Simulation summary

freestanding (001)-oriented monoclinic ZrO2 (P21/c) thin film with a thickness of 6 cation layers, 2×1 cell, bare, doped with 1 Ti for Zr per 54 Å² cell, dopants in the middle layers by r2SCAN+rVV10 (remark: not checked against measurements) => average effective coordination number (ECN) of titanium atoms 5.0, mean distance from Ti to its bonded neighbours 1.939 angstrom, average Bader charge of Ti 2.33 e, mean per-bond change in bond vector at large distances from the dopants 0.03 angstrom